Computed values

In experiments on ZrS2 (P-3m1), the formation enthalpy is -577.4 kJ/mol, or -1.995 eV/atom (hexagonal, 298 K). With DFT (PBEsol), we obtain for ZrS2 (P-3m1) (remark: doubtful: it includes the strain energy of another functional's geometry) a formation energy of -1.59 eV per atom.
With DFT (r2SCAN), we obtain for tetragonal Hf$_2$KLaSe$_6$ (#123) a formation energy of -1.58 eV per atom.
With MACE-MPA-0 (machine-learned potential), we obtain for hexagonal AlC$_6$HfTa$_8$ (#187) a formation energy of -0.58 eV per atom.
With SCAN, we obtain for W2Mo2S5Se3 (P3m1) (remark: doubtful: it includes the strain energy of another functional's geometry) a formation energy of -0.78 eV per atom.
Calculations on orthorhombic HZO (HfZrO$_4$) (#65) with SCAN (remark: doubtful: it includes the strain energy of another functional's geometry) yield a formation energy of -3.83 eV per atom.
With DFT (PBE), we obtain for tetragonal AsBi$_2$O$_8$V (#82) a formation energy of -1.60 eV per atom.
With PET-MAD-S 1.6 (machine-learned potential), we obtain for hexagonal AgBeSb (#186) a formation energy of 0.19 eV per atom.
Calculations on monoclinic CSiSn$_2$ (#8) with TPSS (remark: doubtful: it includes the strain energy of another functional's geometry) yield a formation energy of 0.50 eV per atom.
Calculations on TlAsI4 (Cmmm) with revPBE+D3(BJ) yield a formation energy of -0.60 eV per atom.
Calculations on hexagonal MoN$_3$Nb$_2$ (#187) with SevenNet-l3i5 (machine-learned potential) yield a formation energy of -0.74 eV per atom.
Calculations on tetragonal Al$_2$Ba$_3$Hf$_3$ (#115) with DFT (PBEsol) yield a formation energy of 0.42 eV per atom.
Calculations on Ir2GaBi (P-6m2) with DFT (PBEsol) yield a formation energy of 0.02 eV per atom.
With DFT (PBEsol), we obtain for cubic Ge$_2$S$_6$ScTa (#225) a formation energy of -0.39 eV per atom.
With DFT (PBEsol), we obtain for cubic GeZn$_2$ (#225) a formation energy of 0.09 eV per atom.
With DFT (r2SCAN), we obtain for Mo3Al5 (P4/mmm) a formation energy of -0.16 eV per atom.
Calculations on MoReS4 (P-6m2) with DFT (PBE) (remark: doubtful: it includes the strain energy of another functional's geometry) yield a formation energy of -0.56 eV per atom.
Calculations on monoclinic Ag$_2$PbS$_4$Sn (#12) with DFT (PBE) yield a formation energy of -0.25 eV per atom.
Calculations on Ir2Cl3Br3 (Pm) with DFT (r2SCAN) (remark: doubtful: it includes the strain energy of another functional's geometry) yield a formation energy of -0.56 eV per atom.
With DFT (PBEsol), we obtain for Hg2MgSeTe2 (Imm2) a formation energy of -0.44 eV per atom.
With MACE-MPA-0+D3(BJ) (machine-learned potential), we obtain for monoclinic Mg$_3$O$_8$Zn$_5$ (#6) a formation energy of -2.02 eV per atom.
With DFT (PBEsol), we obtain for orthorhombic BrCl$_5$Cs$_2$Pb$_2$ (#65) a formation energy of -1.53 eV per atom.
With PET-OMat-S (machine-learned potential), we obtain for monoclinic C$_3$N$_5$Zr$_8$ (#12) (C2/m ordering, 54% unlike pairs) a formation energy of -1.53 eV per atom.
With DFT (PBE), we obtain for Zn2SeTe (P-4m2) (remark: doubtful: it includes the strain energy of another functional's geometry) a formation energy of -0.56 eV per atom.
Calculations on cubic Ni$_4$Sb$_4$ScY$_3$ (#215) with MACE-MPA-0 (machine-learned potential) yield a formation energy of -0.89 eV per atom.